When NbIr3 [Pm-3m] is calculated with PET-OMAD-S (machine-learned potential) (remark: without LO-TO splitting), the highest-frequency Γ mode without LO–TO splitting is 164 cm-1.